Compound  Theory  Remark  Reaction energy with each species adsorbed separately [eV]
the reaction RuCl2(CO)3* + Si(CH3)3* → RuCl(CO)3* + SiCl(CH3)3* on Ru(0001)  rev-vdW-DF2  this method puts whole depositions too far uphill  0.34
CHCHO* fragmentation step giving HCO* + CH* on an Mo(110) slab  optB88-vdW//rev-vdW-DF2  not checked against measurements  -0.50